Calculated properties

| Compound | Symmetry | Case | Functional | Result |
|---|---|---|---|---|
| Y$_{4}$ThAs$_{5}$ | No. 71 | - | r²SCAN with the coupling to phonons | Sommerfeld coefficient γ in r2SCAN 5.61 mJ/(mol K²) |
| Mg$_{3}$In$_{2}$S$_{6}$ | No. 12 | temperature: 300, grain: 20 | r²SCAN | lattice thermal conductivity in its best direction at 300 K by the Boltzmann equation in r2SCAN 2.17 W/(m K); mean lattice thermal conductivity with one isotope of each element at 300 K by the Boltzmann equation in r2SCAN 1.80 W/(m K); share of the heat-carrying phonons' scattering that is by four-phonon collisions at 300 K by the Boltzmann equation in r2SCAN 7.4 %; free path beyond which half of the heat is carried at 300 K by the Boltzmann equation in r2SCAN 20.8 nm; lattice thermal conductivity along a at 300 K by the Boltzmann equation in r2SCAN 1.71 W/(m K); lattice thermal conductivity along b at 300 K by the Boltzmann equation in r2SCAN 1.49 W/(m K) |